Simulation summary

With MACE-MPA-0+D3(BJ) (machine-learned potential), we obtain for trigonal selenium (+4.5% uniaxial strain parallel to [11-20]) (remark: without LO-TO splitting) a highest zone-center phonon frequency of 210 cm-1. Experiment gives unstrained Se (trigonal selenium, P3121) a highest zone-centre phonon of 237 cm⁻¹ (single crystal, A1, Raman).
Calculations on rhombohedral Ni4LaSb2 (#166) with MACE-MPA-0 (machine-learned potential) (remark: without LO-TO splitting) yield a highest zone-center phonon frequency of 215 cm-1.
Calculations on cubic Al2In6O (#225) with MACE-MPA-0 (machine-learned potential) (remark: without LO-TO splitting) yield a highest zone-center phonon frequency of 173 cm-1.
With MACE-MPA-0 (machine-learned potential), we obtain for V2RhNi8 (C2/m) (remark: without LO-TO splitting) a highest zone-center phonon frequency of 241 cm-1.
With HSE, we obtain for rhombohedral W4C3 (#166) (remark: without LO-TO splitting) a highest zone-center phonon frequency of 693 cm-1.
Calculations on hexagonal PdTiGe (#187) with HSE (remark: without LO-TO splitting) yield a highest zone-center phonon frequency of 249 cm-1.
With r2SCAN+D3(BJ), we obtain for triclinic C2H7N3O2 (#2) (at 1 GPa) (remark: without LO-TO splitting) a highest zone-center phonon frequency of 3309 cm-1.
With PET-OMat-S (machine-learned potential), we obtain for tetragonal Ge5Se4Te (#139) (remark: without LO-TO splitting) a highest zone-center phonon frequency of 163 cm-1.
Calculations on tetragonal Pt2YGe2 (#129) with PET-OMat-S (machine-learned potential) (remark: doubtful: it relaxed to a cell whose proportions differ from the given one's by over 8%; without LO-TO splitting) yield a highest zone-center phonon frequency of 255 cm-1.
With rVV10, we obtain for triclinic C16H22O8 (#2) (remark: without LO-TO splitting) a highest zone-center phonon frequency of 3084 cm-1.
With EAM (force field), we obtain for CoPtPdNi (P2/m) (remark: without LO-TO splitting) a highest zone-center phonon frequency of 273 cm-1.
With rVV10, we obtain for C34H42N6NiS4 (P-1) (at 3 GPa) (remark: doubtful: the cell isn't fully relaxed; without LO-TO splitting) a highest zone-center phonon frequency of 3168 cm-1.
Calculations on tetragonal SnSi7 (#115) (at the lattice parameters of GeSi7) with GGA-PBEsol (remark: without LO-TO splitting) yield a highest zone-center phonon frequency of 516 cm-1.
With MACE-MPA-0 (machine-learned potential), we obtain for rhombohedral AlNiLa2O6 (#148) (remark: without LO-TO splitting) a highest zone-center phonon frequency of 543 cm-1.
Calculations on tetragonal Au4SrSb4 (#87) with GGA-PBEsol (remark: without LO-TO splitting) yield a highest zone-center phonon frequency of 176 cm-1.
With SevenNet-l3i5 (machine-learned potential), we obtain for rhombohedral Zn2SnPbSe4 (#160) (remark: doubtful: this method may have relaxed the cell to another structure than the given one; without LO-TO splitting) a highest zone-center phonon frequency of 187 cm-1.
With r²SCAN, we obtain for tetragonal FePd2Co2 (#107) (remark: doubtful: it relaxed to a cell whose proportions differ from the given one's by over 8%; without LO-TO splitting) a highest zone-center phonon frequency of 259 cm-1.
Calculations on rhombohedral Fe17Sc2 (#166) with MACE-MPA-0 (machine-learned potential) (remark: without LO-TO splitting) yield a highest zone-center phonon frequency of 252 cm-1.
With GGA-PBEsol, we obtain for monoclinic PbN3Cl (#11) (remark: without LO-TO splitting) a highest zone-center phonon frequency of 2161 cm-1.
With GGA-PBEsol, we obtain for Al4SbAs3 (Amm2) (remark: without LO-TO splitting) a highest zone-center phonon frequency of 371 cm-1.
With rVV10, we obtain for Cu2Te3 (R-3m) (remark: without LO-TO splitting) a highest zone-center phonon frequency of 149 cm-1.
With HSE, we obtain for Ti3Ru2Al (P4/mmm) (remark: without LO-TO splitting) a highest zone-center phonon frequency of 372 cm-1.
With PET-OMAD-S (machine-learned potential), we obtain for Zr2V2C3 (R3m) (remark: without LO-TO splitting) a highest zone-center phonon frequency of 676 cm-1.
With SevenNet-0 (machine-learned potential), we obtain for hexagonal PdCeSi (#194) (remark: without LO-TO splitting) a highest zone-center phonon frequency of 287 cm-1.
With SevenNet-0 (machine-learned potential), we obtain for monoclinic Ag4Au3Mg2 (#12) (remark: without LO-TO splitting) a highest zone-center phonon frequency of 201 cm-1.
With rVV10, we obtain for monoclinic C4H9Cl2F3O3PSeSb (#14) (at the lattice parameters of C4H9Cl2F3O3PSSb) (remark: without LO-TO splitting) a highest zone-center phonon frequency of 3091 cm-1.
With MACE-MPA-0 (machine-learned potential), we obtain for Hf2Re3Fe (R-3m) (remark: without LO-TO splitting) a highest zone-center phonon frequency of 300 cm-1.
Calculations on orthorhombic Zn3Mg5 (#65) with PET-MAD-S 1.6 (machine-learned potential) (remark: without LO-TO splitting) yield a highest zone-center phonon frequency of 326 cm-1.
With HSE06+D3(BJ), we obtain for monoclinic C7H10O5 (#4) (at 6 GPa) (remark: without LO-TO splitting) a highest zone-center phonon frequency of 3326 cm-1.
Calculations on tetragonal ZnTiSc2N (#123) with PET-OMat-S (machine-learned potential) (remark: without LO-TO splitting) yield a highest zone-center phonon frequency of 555 cm-1.
Calculations on tetragonal Mg3Ti4 (#139) with MACE-MPA-0 (machine-learned potential) (remark: without LO-TO splitting) yield a highest zone-center phonon frequency of 256 cm-1.
Calculations on cubic TlY3 (#221) with HISS (remark: without LO-TO splitting) yield a highest zone-center phonon frequency of 173 cm-1.